First-principles data

Compound, Case, Method, Remark, Stable charge state for E_F from E_V to E_C in GaN [e]
Zn on Ga's site near the interface of Si3N4 on the polar faces of GaN, "3.5 Å into the GaN from interface 1, the Ga face, (0001), of GaN against Si3N4", r²SCAN, one site in one model; shallow levels aren't counted, -1
H interstitial near the Al2SiO5/GaN(0001) interface, "depth 5.0 Å in amorphous Al2SiO5 from interface 1 (Ga-polar (0001) GaN/a-Al2SiO5), q = +1: bonded to 1 O, q = -1: bonded to 1 Si", HSE, one site in one model; shallow levels aren't counted, 1
O interstitial near the SiO2/GaN(1-100) interface, "0.6 Å into the amorphous SiO2 from interface 1, bonded to 2 Si at charge 0", r²SCAN, one site in one model; shallow levels aren't counted; the defect moves or rebonds away from this site, 0.00